Formula  Space group  Case  Method  Remark  Result
reaction SiCl* + H* → HCl* + Si* on Si-terminated tetragonal MoSi2(112) precovered with 14.5 O per nm²  -  supercell area of 1.24 nm²  harmonic transition-state theory on optB88-vdW//rev-vdW-DF2  the same calculation in rev-vdW-DF2 missed its lab check on clean surfaces' barriers; the surface itself rearranges; the layer rearranges into a higher form than its reference, and a lower one may exist; the layer has a lower arrangement that the search missed; the barrier may be too high, as the path starts above the reactants' lowest state; may include a further rebuilding of the surface  log10 of the backward rate constant in s⁻¹ (300 °C, per site at unit coverages) -5.8
gas-phase ligand exchange Ir(Me-amd)(CO)2 + SiH2Cl2 → IrCl(CO)2 + SiH2ClN(C(CH3)(NCH3))(CH3)  -  Me-amd: N,N'-dimethylacetamidinate  PW6B95-D3(BJ)//ωB97X-D3(BJ)  not checked against measurements  reaction enthalpy at 298 K 74.1 kJ/mol
amorphous phase of In-Ga-Zn-O with 1:3:2 cation stoichiometry  -  Ga atom (bonded to 4 O; 3.87 Å from the defect) at interstitial H (charge +1; as a hydroxyl; nearest metals Zn at 2.3 Å, Ga at 2.3 Å, Zn at 2.8 Å, Ga at 2.9 Å and Ga at 3.0 Å)  DFT-r2SCAN  not checked against measurements; a learned potential made the glass; includes a lasting rearrangement of the glass; without the cell's charged background, about 0.2 eV higher per unit of positive charge; with the core hole its sign may differ  initial-state Ga 1s binding-energy shift (relative to its element's mean in the defect-free film) 0.22 eV; initial-state Ga 1s binding-energy shift (relative to the same atom without the defect) 0.00 eV
A-lanthanum sesquioxide  -  complex formed by a zirconium-on-lanthanum substitution and the oxygen vacancy, charge +2, spin 1/2, on the O site with 4 La at a mean 2.39 Å, about C3v symmetry, nucleus: La with 6 O at 2.36 to 2.65 Å, with the most spin, mean of 3 alike  PBEsol on HSE06 geometries  -  net spin on the atom (in its Voronoi cell) 0.183 electrons
α-cristobalite SiO2(101) with 4.9 single silanols per nm²  -  band of the antisymmetric Si-C stretch of CH3 bonded to Si (mixed with the rock of CH3 bonded to Si; one mode per cell) at the reacting site before the step O-SiMe3* + InMe3 → O-InMe2* + SiMe4 (earlier: SiMe3(NMe2) binds at O-H and loses NMe2 as HNMe2), 1.6 nm² cell  r²SCAN+rVV10  such values missed their lab check in r2SCAN+rVV10; less sure, as it couples to atoms that were held  harmonic wavenumber 694 cm-1; harmonic wavenumber with D in place of H 558 cm-1
alpha-aluminum(III) oxide  -  complex formed by a magnesium-on-aluminum substitution and a zirconium-on-aluminum substitution, charge state -1, total spin 1/2, approximate point group C1  PBEsol on HSE06 geometries  -  net spin on all the Al atoms 0.04 electrons; net spin on all the Mg atoms 0.01 electrons; net spin on all the O atoms 0.29 electrons; net spin on all the Zr atoms 0.66 electrons
rutile titanium(IV) oxide  -  palladium-on-titanium substitution, charge state +1, total spin 1/2, approximate point group C1  r²SCAN on HSE06 geometries  a lower, rearranged state exists  net spin on all the O atoms 0.95 electrons; net spin on all the Pd atoms 0.13 electrons; net spin on all the Ti atoms -0.08 electrons
an O vacancy with added 2 F near the interface of amorphous HfO2 on amorphous Al2O3  -  0.1 Å into the amorphous Al2O3 from interface 1  DFT-HSE06  one site in one model; a nearby site is lower; a lower state of another sort isn't counted; includes a wider rearrangement of the stack; its depth differs with its charge; not checked against measurements  binding energy (positive if bound) relative to 2 free F atoms (charge +1 before and after) 10.20 eV
the reaction H2O2* → OOH* + H* on Rh(111) precovered with 3.0 PF3 per nm²  -  1.01 nm² cell  RPBE//rev-vdW-DF2  an adsorbed state may be short-lived; only an estimate, as no saddle converged; further bonds break past the saddle  reverse activation barrier from the separately adsorbed products 0.75 eV
Si(111) with one Cl on each top Si atom  -  etch step (*Si)3SiCl + H(g) → (*Si)2SiHCl + *Si• (H• breaking the Si-Si back bond), 1.15 nm² supercell  RPBE//r²SCAN+rVV10  r2SCAN+rVV10 missed its lab check on barriers; semilocal DFT tends to lower or remove radicals' barriers; the saddle may be that of another motion  activation barrier (from the adsorbed state) 0.41 eV; transition-state energy (relative to the separated reactants) 0.49 eV; reverse barrier 0.79 eV; overall barrier (largest rise from any state to a later one) 0.49 eV
gaseous Sn(CH2tBu)Cl3  -  name: trichloro(neopentyl)tin  binary-encounter-Bethe (BEB) theory on Hartree-Fock orbitals with an ωB97M-V threshold  this method missed its lab check  peak total electron-impact ionization cross section 24.6 Å²
monoclinic HfO2  P21/c  Co on Hf's site, charge -2, 3 unpaired electrons, no free-carrier scattering, 1e20 defects/cm³, axes a < b < c  PBEsol (partly with r²SCAN force constants) + T-matrix and Boltzmann transport  the same calculation in r2SCAN missed its lab check on dopants that give free carriers; the defect's scattering is probably a little low; leaves out scattering by the defect's spin or reorientation; the host's anharmonic force constants fit less well than usual  lattice thermal conductivity at 300 K (along a) 11.0 W/(m K); lattice thermal conductivity at 300 K (along b) 12.6 W/(m K); lattice thermal conductivity at 300 K (perpendicular to a and b) 9.62 W/(m K)
oxygen vacancy close to the Si(001)–SiO2 interface in structural model 3  -  5.7 Å into the amorphous SiO2 from interface 1, total charge 0, reaction: Si-Si + NH3 → Si-NH2 + H-Si  RPBE  one path at one site in one model; an end point may not be fully relaxed; may include a change elsewhere in the stack; more than one step, with one saddle converged; not checked against measurements  reverse barrier 2.05 eV
aqueous [Sn(C2H4NO2)2(OH)2] complex  -  distorted octahedral, singlet, ligand bound by 2 amine N and 2 carboxyl O; ligand, in any protonation state: glycinate  ωB97M-V/SMD//B3LYP-D4 with no outer waters  -  intrinsic atomic orbital charge on Sn 1.91 e; mean intrinsic atomic orbital charge per glycinate ligand -0.40 e; mean intrinsic atomic orbital charge per hydroxide ligand -0.56 e; intrinsic atomic orbital charge on the most positive H 0.395 e
zinc blende carborundum  -  native silicon interstitial, 3C polytype, charge +3, spin 1/2, about C3v symmetry, nucleus: C with 4 Si at 1.82 to 1.90 Å, 3.65 Å from the atom with the most spin, mean of 3 alike  DFT-HSE06  the cell is far too small for this state  isotropic ¹³C hyperfine coupling a 30.5 MHz; axial ¹³C hyperfine coupling b (A∥ = a + 2b) 0.06 MHz; net spin on the atom (in its Voronoi cell) 0.005 electrons; net s spin on the atom (in its PAW sphere) 0.004 electrons; net p spin on the atom (in its PAW sphere) 0.001 electrons
a single Ni adatom on Ir(111) under 1.5% of biaxial compression  -  -  r²SCAN+rVV10  -  distance to the nearest Ir atom (at the easiest hop's saddle) 2.36 Å; height above the clean surface's outermost atom (at the easiest hop's saddle) 1.93 Å; Bader charge (at the easiest hop's saddle) 0.36 e; magnitude of its Hirshfeld spin moment (at the easiest hop's saddle) 0.96 μB
amorphous phase of In-Ga-Zn-O with 1:2:1 cation stoichiometry  -  In atom (bonded to 5 O; to 6 O without the defect; 3.41 Å from the defect) at an O vacancy holding one H (charge -1; as H on metal; the missing O was bonded to 1 In and 2 Ga; nearest metals Ga at 1.7 Å, Ga at 2.1 Å, Ga at 2.5 Å, In at 3.2 Å and In at 3.4 Å)  LAK on r²SCAN geometries  such values missed their lab check, which had only other elements; a learned potential made the glass; metals trap two of the electrons, and in HSE06 such forms are almost never as stable as charge +1; includes a lasting rearrangement of the glass  quadrupole coupling C_Q of ¹¹⁵In 250 MHz
amorphous phase of In-Ga-Zn-O with 5:1:3 cation stoichiometry  -  O atom (bonded to 2 In and 2 Zn; 2.87 Å from the defect) at interstitial H (charge +1; as a hydroxyl; nearest metals Zn at 2.4 Å, Ga at 2.4 Å, In at 2.4 Å, In at 2.5 Å and Zn at 2.6 Å)  LAK on r²SCAN geometries  such values missed their lab check; a learned potential made the glass  quadrupole coupling C_Q of ¹⁷O -0.84 MHz
subsurface interstitial S under the Si-terminated ZrSi2(021) surface  -  axes c < a < b, 1.6 S atoms/nm², most stable site up to 2.58 Å deep  RPBE on rescaled rev-vdW-DF2 geometries  the same calculation in rev-vdW-DF2 missed its lab check on pure metals; metastable, as a structure with a displaced host atom lies over 1 eV lower  absorption energy (S taken from gaseous H2S minus H2, negative if exothermic) 2.84 eV; energy relative to S on the surface 4.49 eV
adsorbate-free Ti(0001)  -  surface Ti atom (bonded to H and 9 Ti, and to N of the adsorbate; 0.1 Å above the adsorbate-free surface's top heavy atom) beside the adsorbed product of the step N2H4 → NHNH2* + H* (N2H4 dissociates at a bond to H), adsorbed at an areal density of 0.84/nm²  PBEsol ΔSCF on r²SCAN+rVV10 geometries  its lab check passed, but had no case like this; the product may have lower forms  core-level Ti 2p3/2 binding energy (from the Fermi level, calibrated to one measured line) 453.84 eV; core-level Ti 2p3/2 binding-energy shift (relative to the substrate's own line) 0.10 eV
second transition state in the aqueous cleavage of the Hf-N bond of Hf(NH2)3-NHHf(NH2)3 (a cluster model of a nitrogen-rich nitride of Hf) by F⁻  -  3 further explicit waters, etchant at 1 mol/L, a path on which the metal first binds the new group; at this point: H transfer  ωB97M-V/SMD//B3LYP-D4  -  Hf-N Wiberg bond order (bond to the leaving group) 0.38; intrinsic atomic orbital charge on the central Hf 1.51 e; intrinsic atomic orbital charge on the leaving N -0.97 e
Si_C near the interface of SiO2 on polar 4H-SiC faces, structure model 3  -  in 4H-SiC, 3.8 Å from Si-face SiO2/4H-SiC(0001) interface 1, site coordinated by 4 Si  HISS  one site in one model; one charge is only metastable; the same calculation in HSE06 missed its lab check  transition level above valence band of 4H-SiC (+2/+1) -0.21 eV
H-terminated Ge(111) (one H per surface Ge atom)  -  etch step (*Ge)3GeCl + Cl2(g) → (*Ge)2GeCl2 + *GeCl (Cl2 breaking the Ge-Ge back bond), cell area 1.25 nm²  r²SCAN+rVV10  its k-points omit Γ, so the gap may be too wide  highest occupied level of the slab (before the step, relative to vacuum) -4.99 eV; lowest unoccupied level of the slab (before the step, relative to vacuum) -3.50 eV
Ag  Fm-3m  free-standing 1.19 nm thick (111) film, 5 atomic layers, with 6.9 F atoms/nm² adsorbed in an ordered layer on the top face  PBEsol on rescaled r²SCAN geometries  -  density of states at the Fermi level (per atom of the conductor) 0.302 states/(eV atom)
inward H diffusion at Mo(100)  -  θ_H = 1.3 atoms/nm², lowest subsurface minimum ≤ 2.15 Å deep → lowest minimum 2.15–4.3 Å deep, tunneling excluded  RPBE + harmonic transition-state theory on rescaled rev-vdW-DF2 geometries and vibrations  the same calculation in rev-vdW-DF2 missed its lab check  log10 of the rate constant in s⁻¹ (200 °C) 9.5; log10 of the rate constant in s⁻¹ (300 °C) 10.2; log10 of the rate constant in s⁻¹ (400 °C) 10.6
non-crystalline In-Ga oxide of metal composition In:Ga = 3:1  -  O atom (bonded to 4 In; 3.57 Å from the defect) at interstitial H (charge -1; as a hydroxyl; nearest metals In at 2.4 Å, In at 2.6 Å, In at 2.8 Å, In at 2.8 Å and In at 3.5 Å)  DFT-r2SCAN  not checked against measurements; a learned potential made the glass; it may ionize in a larger cell; metals trap two of the electrons, and in HSE06 such forms are almost never as stable as charge +1; includes a lasting rearrangement of the glass; without the cell's charged background, about 0.2 eV higher per unit of positive charge; with the core hole its sign may differ  initial-state O 1s binding-energy shift (relative to its element's mean in the defect-free film) 0.21 eV; initial-state O 1s binding-energy shift (relative to the same atom without the defect) -0.06 eV
non-crystalline Ga2O3  -  O atom (bonded to 3 Ga; 3.15 Å from the defect) at an O vacancy holding two H (charge +2; as one H on metal and a hydroxyl; the missing O was bonded to 3 Ga; nearest metals Ga at 1.8 Å, Ga at 1.8 Å, Ga at 2.3 Å, Ga at 2.9 Å and Ga at 3.3 Å)  LAK on r²SCAN geometries  such values missed their lab check; a learned potential made the glass  quadrupole coupling C_Q of ¹⁷O 5.49 MHz
the aqueous cleavage of the Si-Si bond of Si(OH)F-Si on an edge of a ten-atom cage cut from silicon and capped with H, as on a (100) face (a cluster model of silicon) by HF with H3O⁺  -  3 further explicit waters, etchant at 1 mol/L, its parts already together, associative path  ωB97M-V/C-PCM//B3LYP-D4  this method missed its lab check; the change with temperature is unreliable  log10 of the Eyring rate per bond in s⁻¹ (80 °C, 1 mol/L of preassociated etchant) -4.2
cubic SrTiO3 (Pm-3m) doped with Ce on 6.25% of the Ti sites (1.0×10²¹ cm⁻³)  -  neutral dopants in a periodic supercell, undoped r2SCAN lattice parameters  DFT-r2SCAN  not checked against measurements; forms that distort the whole host were lower  mean linear lattice strain if the cell were freed 0.814 %; linear lattice strain per dopant density 7.77 Å³; theoretical change in the band gap from the dopants' lattice strain alone -0.055 eV
α-Ga2O3 (R-3c) with Ta/(Ta+Ga) = 3.12% (1.3×10²¹ cm⁻³)  -  neutral dopants repeated periodically, r2SCAN lattice constants of the undoped host, site symmetry 1, SOC neglected  TASK on r²SCAN geometries  not checked against measurements; another form is close in energy, and other methods may prefer it; dopant states pin the Fermi level, so the carrier count is an estimate  share of the conduction band edge on Ta 1.0 %; spin splitting of the conduction band edge (minority minus majority) 0.033 eV
one Br atom on free-standing graphene with a Stone-Thrower-Wales defect  -  at the penetration transition state  RPBE-D3(0) on r²SCAN+rVV10 geometries  bonds of the sheet break open  net spin moment 1 μB
rutile GeO2  P42/mnm  Cd on Ge's site, in its lowest form at each charge  DFT-r2SCAN  not checked against measurements  relaxation volume (charge -1, Fermi level at the valence band top) 13.8 Å³; relaxation volume (charge -1, Fermi level at the conduction band bottom) 5.5 Å³